Simulation summary

Calculations on Mg₃Ag (P6₃/mmc, hexagonal) with r²SCAN yield a plasma frequency of 7.01 eV, a rms Fermi velocity of 11.2 ×10⁵ m/s, a resistivity times mean free path of 11.7 ×10⁻¹⁶ Ω m², a lowest plasma frequency of 6.99 eV, a highest plasma frequency of 7.06 eV and a resistivity times mean free path along best axis of 11.5 ×10⁻¹⁶ Ω m².
With r²SCAN, we obtain for AgAu₄Zn₁₀ (R-3m, rhombohedral) a plasma frequency of 8.13 eV, a rms Fermi velocity of 12.2 ×10⁵ m/s, a resistivity times mean free path of 9.47 ×10⁻¹⁶ Ω m², a lowest plasma frequency of 7.17 eV, a highest plasma frequency of 8.57 eV and a resistivity times mean free path along best axis of 8.63 ×10⁻¹⁶ Ω m².
Calculations on La₃Ni₂Rh₄ (P-1, triclinic) with r²SCAN yield a plasma frequency of 2.63 eV, a rms Fermi velocity of 2.83 ×10⁵ m/s, a resistivity times mean free path of 21.6 ×10⁻¹⁶ Ω m², a lowest plasma frequency of 2.37 eV, a highest plasma frequency of 2.81 eV and a resistivity times mean free path along best axis of 19.4 ×10⁻¹⁶ Ω m².
Calculations on Y6SbSe5 (C2/m) with r2SCAN+rVV10 yield a plasma frequency of 4.32 eV, a rms Fermi velocity of 6.29 ×10⁵ m/s, a resistivity times mean free path of 17.6 ×10⁻¹⁶ Ω m², a lowest plasma frequency of 3.88 eV, a highest plasma frequency of 4.56 eV and a resistivity times mean free path along best axis of 16.1 ×10⁻¹⁶ Ω m².
Calculations on CaYMg2Au4 (R-3m) with r²SCAN yield a plasma frequency of 6.01 eV, a rms Fermi velocity of 7.51 ×10⁵ m/s, a resistivity times mean free path of 11.1 ×10⁻¹⁶ Ω m², a lowest plasma frequency of 5.97 eV, a highest plasma frequency of 6.03 eV and a resistivity times mean free path along best axis of 11.1 ×10⁻¹⁶ Ω m².
Calculations on TaW2 (Fmmm) with r²SCAN yield a plasma frequency of 6.92 eV, a rms Fermi velocity of 8.57 ×10⁵ m/s, a resistivity times mean free path of 9.40 ×10⁻¹⁶ Ω m², a lowest plasma frequency of 6.58 eV, a highest plasma frequency of 7.18 eV and a resistivity times mean free path along best axis of 8.67 ×10⁻¹⁶ Ω m².
Calculations on Ti₃Rh₄In (R-3m, rhombohedral) with r²SCAN yield a plasma frequency of 3.22 eV, a rms Fermi velocity of 3.01 ×10⁵ m/s, a resistivity times mean free path of 15.6 ×10⁻¹⁶ Ω m², a lowest plasma frequency of 2.98 eV, a highest plasma frequency of 3.65 eV and a resistivity times mean free path along best axis of 11.6 ×10⁻¹⁶ Ω m².
Calculations on δ′-LiAl₃ (Pm-3m, cubic) with r²SCAN yield a plasma frequency of 8.93 eV, a rms Fermi velocity of 12.8 ×10⁵ m/s and a resistivity times mean free path of 8.10 ×10⁻¹⁶ Ω m².
With r²SCAN, we obtain for Nb4GaGeC2 (P-6m2) a plasma frequency of 4.19 eV, a rms Fermi velocity of 5.42 ×10⁵ m/s, a resistivity times mean free path of 16.0 ×10⁻¹⁶ Ω m², a lowest plasma frequency of 2.87 eV, a highest plasma frequency of 4.71 eV and a resistivity times mean free path along best axis of 12.7 ×10⁻¹⁶ Ω m².
Calculations on FeCoPd₂ (Cm, monoclinic) with r²SCAN yield a plasma frequency of 5.91 eV, a rms Fermi velocity of 6.03 ×10⁵ m/s, a resistivity times mean free path of 11.0 ×10⁻¹⁶ Ω m², a lowest plasma frequency of 5.44 eV, a highest plasma frequency of 6.42 eV and a resistivity times mean free path along best axis of 8.19 ×10⁻¹⁶ Ω m².
Calculations on Y₃IrPdAl₂Sn₂ (Amm2, orthorhombic) with r²SCAN yield a plasma frequency of 3.03 eV, a rms Fermi velocity of 4.29 ×10⁵ m/s, a resistivity times mean free path of 24.6 ×10⁻¹⁶ Ω m², a lowest plasma frequency of 2.74 eV, a highest plasma frequency of 3.50 eV and a resistivity times mean free path along best axis of 17.9 ×10⁻¹⁶ Ω m².
With r²SCAN, we obtain for Ti₂Cr₄Si₃C₃ (C2/c, monoclinic) a plasma frequency of 2.59 eV, a rms Fermi velocity of 2.45 ×10⁵ m/s, a resistivity times mean free path of 19.9 ×10⁻¹⁶ Ω m², a lowest plasma frequency of 1.90 eV, a highest plasma frequency of 2.97 eV and a resistivity times mean free path along best axis of 15.7 ×10⁻¹⁶ Ω m².
With r²SCAN, we obtain for cobalt pentlandite (Co₉S₈) a plasma frequency of 2.09 eV, a rms Fermi velocity of 2.83 ×10⁵ m/s and a resistivity times mean free path of 32.7 ×10⁻¹⁶ Ω m².
With r2SCAN+rVV10, we obtain for NaTe₆ (C2/c, monoclinic) a plasma frequency of 4.46 eV, a rms Fermi velocity of 14.5 ×10⁵ m/s, a resistivity times mean free path of 36.0 ×10⁻¹⁶ Ω m², a lowest plasma frequency of 0.34 eV, a highest plasma frequency of 7.68 eV and a resistivity times mean free path along best axis of 12.2 ×10⁻¹⁶ Ω m².
With r²SCAN, we obtain for Mg₁₆PtZn₁₂ (Cm, monoclinic) a plasma frequency of 4.08 eV, a rms Fermi velocity of 6.17 ×10⁵ m/s, a resistivity times mean free path of 20.0 ×10⁻¹⁶ Ω m², a lowest plasma frequency of 3.81 eV, a highest plasma frequency of 4.23 eV and a resistivity times mean free path along best axis of 18.8 ×10⁻¹⁶ Ω m².
Calculations on Pt₂CuAu₈ (C2/m, monoclinic) with r²SCAN yield a plasma frequency of 6.30 eV, a rms Fermi velocity of 8.99 ×10⁵ m/s, a resistivity times mean free path of 11.7 ×10⁻¹⁶ Ω m², a lowest plasma frequency of 6.06 eV, a highest plasma frequency of 6.65 eV and a resistivity times mean free path along best axis of 10.8 ×10⁻¹⁶ Ω m².